Simulation summary

Within r2SCAN, a vacancy of Al next to interstitial H in zinc-blende AlAs (space group F-43m) (charge -2, atom: As with 3 Al at 2.40 to 2.41 Å, 2.3 Å from the defect) is found to have a QTAIM atomic charge of As in the ground state of -1.81 e and an As Bader charge variation ΔQ with respect to the perfect lattice of 0.18 e.
Within r2SCAN+rVV10 with HSE06 band edges, Zn_{i} in cubic ordered Mg0.75Cd0.25Te (space group P-43m) (ordered phase of the alloy) (remark: a lower state may be missing; spin-orbit coupling matters here, and is left out; the host's gap may be too narrow) is found to have a charge-state transition level (0/2+) referenced to the VBM of 1.63 eV and a charge-state transition level (0/2+) under the CBM of 1.13 eV.
A Si atom (in SiH3; bonded to 3 H, and to C of the surface) of reacted SiH4 (split into SiH3 (on C) and H (on C)) on diamond(100)-2×1, clean, symmetric-dimer model (adsorbed at a surface density of 0.99 × 10¹⁴ per cm²) was studied in r2SCAN ΔSCF on r2SCAN+rVV10 geometries (remark: its lab check passed, but had no case like this; other products may be lower), where its Si 2p3/2 core ionization energy (relative to the vacuum level of the surface with no adsorbate, calibrated using one experimental peak) equals 105.93 eV.
Within r2SCAN, an O atom (bonded to 1 In and 2 Zn; to 1 In and 3 Zn without the defect; 2.16 Å from the defect) at an O vacancy holding one H (charge +1; as H on metal; the missing O was bonded to 1 In and 3 Zn; nearest metals Zn at 1.9 Å, Zn at 1.9 Å, In at 2.4 Å, Zn at 2.8 Å and In at 3.0 Å) in amorphous ternary oxide containing indium and zinc in a mole ratio of 1 to 2 (remark: not checked against measurements; a learned potential made the glass; includes a lasting rearrangement of the glass; without the cell's charged background, about 0.2 eV higher per unit of positive charge; with the core hole its sign may differ) is found to have an O 1s XPS binding energy shift (initial-state approximation) referenced to the mean of all O sites in the defect-free film of -0.32 eV and an initial-state O 1s core-level binding energy shift relative to the same atom in the defect-free structure of -0.19 eV.
Within r2SCAN-D4//ωB97X-D3(BJ), the product-complex minimum on the gas-phase potential energy surface for the protolysis SiF3OCH3 + CH3OH → SiF2(OCH3)2 + HF (multiplicity: singlet) (remark: not checked against measurements) is found to have an enthalpy relative to the separated reactants at 298 K of 1.4 kJ mol⁻¹.
B on Ga's site in wurtzite GaN (space group P63mc) (neutral) was studied in PBEsol (partly with r2SCAN force constants) + T-matrix (remark: not checked against measurements; from a small supercell, whose images affect the defect strongly), where its frequency of the lowest phonon-scattering resonance, sharp or broad, determined from scattering phase shifts equals 7.4 THz.
the fluorine–oxygen-vacancy complex in the vicinity of the Si(001)–Si4O5N2 interface (distance from interface 1 into the amorphous Si4O5N2: 1.5 Å) was studied in HISS (remark: one site in one model; not checked against measurements), where its F binding energy with respect to the isolated atom, Fermi energy at the valence-band edge of Si (positive if binding is favourable) equals 5.21 eV and its BE relative to gas-phase atomic F (EF = (EC + EV)/2 of Si, positive = favorable binding) equals 4.51 eV.
An O vacancy holding one H (charge 0; as H on metal; the missing O was bonded to 1 In and 2 Ga; nearest metals Ga at 1.8 Å, Ga at 2.2 Å, In at 2.2 Å, Ga at 2.9 Å and Ga at 3.3 Å) in amorphous ternary oxide containing indium and gallium in a mole ratio of 1 to 5 was studied in HSE06 on r2SCAN geometries (remark: not checked against measurements; a learned potential made the glass; it may ionize in a larger cell; this form is never the stable one in HSE06), where its square root of the second central moment of the full EPR spectrum due to In, Ga and H hyperfine interactions equals 122.3 mT, its overall ESR hyperfine broadening from In, Ga and H nuclei (standard deviation σ, single dominant nucleus excluded) equals 20.7 mT and its spin participation ratio (as a fraction of a cell of about 180 atoms) equals 0.023.
Within HSE06, S on Si's site with added H near the interface of SiO2 on Si0.75Ge0.25(001) strained to Si (3.9 Å deep in Si0.75Ge0.25, measured from interface 1) (remark: one site in one model) is found to have a net magnetic moment (spin only) in charge state 0 of 1 μ_B and a largest Hirshfeld atomic magnetic moment, on Ge, in charge state 0 of 0.43 μ_B.
the step RuF5* + Al* → RuF4* + AlF* on Ru(0001) with a preadsorbed Al coverage of 13.8 nm⁻² (surface cell area 1.02 nm²) was studied in RPBE//rev-vdW-DF2 (remark: an adsorbed state may be short-lived; it may split as it lands; the surface itself rearranges; the barrier may be too high, as the path starts above the reactants' lowest state; further bonds break past the saddle), where its transition-state energy relative to the separately adsorbed reactants equals 1.49 eV.
The reaction HF(g) → F(surface) + 1/2 H2(g) on W(110), with half a layer of O in threefold hollows (2×1), after adsorbing 3.5 F per nm² (1.13 nm² cell) was studied in rev-vdW-DF2//r2SCAN+rVV10 (remark: r2SCAN+rVV10 missed its lab check), where its avg. reaction energy, zero to current coverage equals -1.05 eV.
The (N_{Ge} + Sn_{Ge}) complex in Ge (total magnetization (μB): 1 for q = 0, 0 for q = -1) was studied in DD-r2SCAN, where its charge-state transition level (-/0) referenced to the VBM equals 0.41 eV and its charge-state transition level (-/0) under the CBM equals 0.29 eV.
the reaction Hf(cyclo[CCHCHCHCH])Cl* → HfCl* + cyclo[CCHCHCHCH]* on Hf/N-terminated HfN(100) was studied in optB88-vdW//rev-vdW-DF2 (remark: this method puts whole depositions too far uphill), where its ΔE_rxn (species adsorbed separately) equals 1.75 eV.
the aqueous reaction HF + H16Ge10 (SMILES [GeH2]1[GeH]2[GeH2][GeH]3[GeH2][GeH]1[GeH2][GeH]([GeH2]2)[GeH2]3) → H17FGe10 (SMILES [F][GeH2][GeH]1[GeH2][GeH]2[GeH2][GeH2][GeH2][GeH]([GeH2]1)[GeH2]2) (solutes in molecular (undissociated) form, 1 M in pure water, implicit solvation only) was studied in r2SCAN-D4/SMD//B3LYP-D4 (remark: checked against only a few measurements; the continuum hydrates HF too weakly), where its ΔG at 25 °C equals 17.5 kJ mol⁻¹.
Within r2SCAN, the 12 O atoms (those within 4 Å of the defect) at interstitial H (charge -1; as H on metal; nearest metals In at 1.7 Å, In at 3.0 Å, Ga at 3.1 Å, Ga at 3.3 Å and Ga at 3.6 Å) in amorphous indium gallium zinc oxide with an atomic ratio of In:Ga:Zn = 2:3:1 (remark: not checked against measurements; a learned potential made the glass; usually not the lowest form at this charge; without the cell's charged background, about 0.2 eV higher per unit of positive charge) is found to have a mean initial-state ΔEB(O 1s) relative to the same atoms with no defect of -0.13 eV.
Within r2SCAN ΔSCF on r2SCAN+rVV10 geometries, a surface O atom (bonded to H and 2 Al, and to Al of the adsorbate; donating 2 H bonds to O; 0.1 Å above the adsorbate-free surface's top heavy atom) beside intact adsorbed AlH3(NMe3) on hydroxylated α-Al2O3(0001) termination with 15.3 μ-OH/nm² (adsorbed at a surface density of 0.73 × 10¹⁴ per cm²) (remark: its lab check passed, but had no case like this) is found to have an O 1s core ionization energy (relative to the vacuum level of the surface with no adsorbate, calibrated using one experimental peak) of 536.21 eV, an O 1s CLS relative to the substrate component of 1.97 eV, an O 1s initial-state shift vs. the substrate line of 1.53 eV and a final-state contribution to the O 1s core-level shift relative to the substrate peak of 0.44 eV.